Computed values

DD-PBE0 gives interstitial H in amorphous InGaZnO4 (64 sampled sites that can trap electrons, Fermi level at the conduction band minimum) (remark: a learned potential made the glass) a sites stable in the +1 charge state, as a share of all sites of 91 % and a sites stable in the -1 charge state, as a share of all sites of 9 %.